formula	symmetry	method	enthalpy of formation [eV per atom]
ordered In0.5Ga0.5Te	P-3m1	PBE+D3(BJ)	-0.3